Calculated properties

compound; space group; system; functional; remark; result
Al2SnTe; I-42d; -; DFT-LDA; -; bulk modulus 48 GPa
K3SbTe3; #160; -; r²SCAN; without LO-TO splitting; top optical phonon 170 cm-1
AgBO2; I-42d; -; MACE-MPA-0 (machine-learned potential); -; volume 9.5 Å³/atom
double perovskite Ba2MgTeO6; -; -; OFR2; doubtful; hole mass (harmonic mean over directions) 1.209 m_e
Zn7S2Se2Te3; #160; -; GGA-PBEsol; -; elastic Debye temperature 261.8 K
TiW5Si4; P4/mmm; -; r²SCAN; -; energy of formation 0.11 eV/atom
Ti2Mo; #123; -; GGA-PBEsol; -; volume 15.8 Å³/atom
Ca2La2Ir3RuSn4; Fmm2; -; r2SCAN+rVV10+SOC; -; energy of formation -0.63 eV/atom
Sn3Ge11; #160; -; GGA-PBEsol; -; elastic Debye temperature 290.4 K
SrCaOTe; #186; -; HSE; without LO-TO splitting; top optical phonon 563 cm-1
ReCoB2; #38; -; MACE-MPA-0 (machine-learned potential); -; volume 9.0 Å³/atom
HfZrMoZn; #99; -; DFT-LDA; -; energy of formation -0.20 eV/atom
MgNbPt2; #123; -; PET-OMat-S (machine-learned potential); without LO-TO splitting; top optical phonon 298 cm-1
ordered Sc0.5Al0.5N; #8; cell parameters taken from ScGaN2; HSE; -; calculated band gap 3.81 eV
Ca2AgAlS4; I-42m; -; v2-sregTM; -; hole mass (harmonic mean over directions) 1.853 m_e
ordered Sc2In0.5Al0.5; #187; -; GGA-PBEsol; -; "resistivity times mean free path, ρλ (in the basal plane) 18.96 10⁻¹⁶ Ω m²; resistivity times mean free path, ρλ (along c) 8.536 10⁻¹⁶ Ω m²; Poisson's ratio (Hill average) 0.246; longitudinal speed of sound in a polycrystal 5.681 km/s; transverse speed of sound in a polycrystal 3.296 km/s; elastic Debye temperature 391.6 K"